MnFe8Co3Pd4 in P4mm / PBEsol / total magnetic moment per atom: 1.8 μB/atom